Simulation summary

Q: What does DFT-r2SCAN give for ZrTi2N3 (space group R32, rhombohedral)?
A: The electronic density of states near the Fermi level (within about 0.4 eV) is 0.341 states/eV per atom.

Q: What does DFT-HSE06 give for MnRu2Al (space group R-3m, rhombohedral)?
A: The electronic density of states near the Fermi level (within about 0.4 eV) is 0.485 states/eV per atom and the maximum spin magnetic moment on a single atom is 3.648 μB.

Q: What does DFT (LDA) give for Ta3VPd4 (space group I4mm, tetragonal)?
A: The electronic density of states near the Fermi level (within about 0.4 eV) is 0.799 states/eV per atom.

Task: estimate the SG4 result for Sr4Ir2Pt2C3N (space group Fmmm, orthorhombic).
Answer: electronic density of states near the Fermi level (within about 0.4 eV) 0.370 states/eV per atom

Q: What does HSE06+D3(BJ) give for Zr4Ta4Se3S (space group I4mm, tetragonal)?
A: The electronic density of states near the Fermi level (within about 0.4 eV) is 0.371 states/eV per atom.

Q: What does DFT-PBEsol give for Nb3CrC4 (space group Pm-3m, cubic)?
A: The electronic density of states near the Fermi level (within about 0.4 eV) is 0.421 states/eV per atom, the degree of spin polarisation around E_F is 14.71 %, the arithmetic mean of the Voigt and Reuss shear moduli is 201.0 GPa, the Young's modulus (Voigt–Reuss–Hill average) is 494.2 GPa, the highest Γ-point phonon frequency of the simulation cell is 630.1 cm^-1 and the maximum spin magnetic moment on a single atom is 1.906 μB.

Q: What does DFT-r2SCAN give for Ca4CuAu3Ga2 (space group Cm)?
A: The electronic density of states near the Fermi level (within about 0.4 eV) is 0.448 states/eV per atom, the highest Γ-point phonon frequency of the simulation cell is 210.8 cm^-1 and the Ca2Cu2Ga–Ca2Au2Ga mixing energy (Immm endmembers as reference) is -9.734 meV/atom.

Q: What does DFT-PBEsol give for LiPd2Ni9 (space group P-3m1, trigonal)?
A: The electronic density of states near the Fermi level (within about 0.4 eV) is 1.337 states/eV per atom, the degree of spin polarisation around E_F is -55.88 %, the arithmetic mean of the Voigt and Reuss shear moduli is 91.66 GPa, the Young's modulus (Voigt–Reuss–Hill average) is 237.5 GPa, the C11 is 349.9 GPa and the C12 is 134.0 GPa.

Q: What does HSE03 give for Zr8Co2CuNi (space group P422)?
A: The electronic density of states near the Fermi level (within about 0.4 eV) is 0.909 states/eV per atom.

Q: What does vdW-DF-cx give for IrAsO4 (space group I41md, tetragonal)?
A: The electronic density of states near the Fermi level (within about 0.4 eV) is 0.466 states/eV per atom and the maximum spin magnetic moment on a single atom is 0.000 μB.

Task: estimate the DFT-r2SCAN result for YLu3B4 (space group Cm, monoclinic).
Answer: electronic density of states near the Fermi level (within about 0.4 eV) 0.553 states/eV per atom, highest Γ-point phonon frequency of the simulation cell 935.2 cm^-1 and YB–LuB mixing energy (Cmcm endmembers as reference) 4.293 meV/atom

Q: What does DFT-HSE06 give for BaIn3Sb (space group I4mm, tetragonal)?
A: The electronic density of states near the Fermi level (within about 0.4 eV) is 0.371 states/eV per atom.